1. Rb2PbSnI6 in P4/mmm, no. 123: DFT-PBE formation energy -1.03 eV per atom
2. Pb2SbNbO6 in Amm2, no. 38: PW91 (remark: doubtful: it relaxed to a cell whose proportions differ from the given one's by over 8%) formation energy -1.68 eV per atom
3. W3CP2 in R32, no. 155: PET-OMat-S (machine-learned potential) formation energy -0.13 eV per atom
4. Zr2SSe3 in P-3m1, P-3m1 order with 25% unlike pairs: PBE+D3(BJ) formation energy -1.42 eV per atom
5. RuNiCo3 in I4mm, no. 107: DFT-PBEsol (remark: doubtful: it includes the strain energy of another functional's geometry) formation energy 0.23 eV per atom
6. Nb2O5 in P2/m, no. 10: DFT-PBE (remark: doubtful: it includes the strain energy of another functional's geometry) formation energy -2.67 eV per atom; vs experimental value: formation enthalpy = -2.8125 eV/atom (α, 298 K)
7. Sr2InSbS6 in Pmm2, no. 25: DFT-PBEsol formation energy -0.95 eV per atom
8. CuBiSe2 in P3m1, no. 156: DFT-PBEsol formation energy -0.08 eV per atom; vs experimental value: CuBiSe2 (phase not stated): formation enthalpy = -105.9 kJ/mol, or -0.2744 eV/atom (298 K, EMF)
9. In2GaAs3 in Imm2, no. 44: DFT-PBEsol formation energy -0.22 eV per atom
10. ScSbSeTe2 in Cm, no. 8: PET-MAD-S 1.6+D3(BJ) (machine-learned potential) formation energy -0.86 eV per atom
11. ZrPtS3Se, 2D sheet: DFT (LDA) formation energy -0.94 eV per atom
12. CdHgZn2Te4 in Cm, no. 8: DFT-PBE formation energy -0.37 eV per atom
13. SrPbRu2O6 in I-42m, no. 121: SevenNet-l3i5 (machine-learned potential) formation energy -1.34 eV per atom
14. Pr2CuS4 in I4/mmm, no. 139: PET-OMat-S (machine-learned potential) formation energy -1.42 eV per atom
15. CaTi3O6 in P4/mmm, no. 123: MACE-MPA-0 (machine-learned potential) formation energy -2.80 eV per atom
16. CSi5 in C2/m, no. 12: DFT (LDA) formation energy 0.27 eV per atom